* bare (110) face of RuAl, surface Ru atom (bonded to 6 Al and 4 Ru, and to 2 C and Ni of the adsorbate; 0.2 Å above the adsorbate-free surface's top heavy atom; one of 2 alike) beside intact adsorbed NiCp2, at a coverage of 1.00/nm²: PBEsol ΔSCF on r2SCAN+rVV10 geometries (remark: its lab check passed, but had no case like this; partly dissociated, with a bond stretched by over 18%) Ru 3d5/2 chemical shift referenced to the substrate's own Ru 3d5/2 line 0.37 eV